Compound & Symmetry & System & Functional & off-diagonal share of the phonon thermal conductivity at 300 K from r2SCAN Boltzmann transport with one atomic species assigned a different mass [%] & Γ$_{4ph}$/Γ$_{total}$ of heat-carrying phonons at 300 K (r2SCAN, BTE, mass of one element changed) [%] & Mean free path above which phonons carry half of the heat at 300 K (Boltzmann transport equation, r²SCAN, altered mass for one element) [nm] & a-axis lattice thermal conductivity κ$_{lat}$ at 300 K with mass substitution on one element (r2SCAN, phonon BTE) [W/(m·K)] & b-direction κ$_{ph}$ at 300 K from the Peierls–Boltzmann equation at the r²SCAN level, with one element assigned a different atomic mass [W/(m·K)] & κ$_{ph}$ ∥ c (300 K, phonon BTE, DFT-r2SCAN, modified mass for one element) [W/(m·K)] \\
\hline
CaSn$_{4}$Te$_{5}$ & #166 & temperature: 300, mass of: Ca, mass: 118.7 & Boltzmann equation in r2SCAN+rVV10, with Ca's mass set to 118.7 & 34.29 & 23.8 & 3.4 & 1.31 & 1.31 & 1.19 \\
Cu$_{2}$SiTe$_{2}$S & #36 & temperature: 300, mass of: S, mass: 79.0 & Boltzmann equation in r2SCAN, with S's mass set to 79 & 2.11 & 11.1 & 105.8 & 4.23 & 4.39 & 4.59 \\
antifluorite K2O & Fm-3m & temperature: 300, mass of: O, mass: 45.2 & Boltzmann equation in r2SCAN, with O's mass set to 45.2 & 10.88 & 17.0 & 5.4 & 2.65 & 2.65 & 2.65 \\
La2O2Te & I4/mmm & temperature: 300, mass of: O, mass: 36.0 & Boltzmann equation in r2SCAN, with O's mass set to 36 & 1.30 & 12.8 & 21.7 & 9.26 & 9.26 & 3.53 \\
TiW2O8 & C2/c & temperature: 300, mass of: Ti, mass: 91.2 & Boltzmann equation in r2SCAN, with Ti's mass set to 91.2 & 26.22 & 4.9 & 3.6 & 2.54 & 2.53 & 2.25 \\
La$_{3}$Al$_{5}$O$_{12}$ garnet & - & temperature: 300, grain: 20, mass of: La, mass: 45.0 & Boltzmann equation in r2SCAN, with La's mass set to 45 & 16.36 & 2.1 & 66.5 & 8.96 & 8.96 & 8.96 \\
chalcopyrite copper gallium diselenide & - & temperature: 300, mass of: Cu, mass: 6.9 & Boltzmann equation in r2SCAN, with Cu's mass set to 6.9 & 0.52 & 13.7 & 703.0 & 26.46 & 26.46 & 27.28 \\
AgInGeSe$_{4}$ & #82 & temperature: 300, mass of: Ge, mass: 264.7 & Boltzmann equation in r2SCAN, with Ge's mass set to 264.7 & 2.24 & 19.0 & 62.9 & 2.43 & 2.43 & 2.46 \\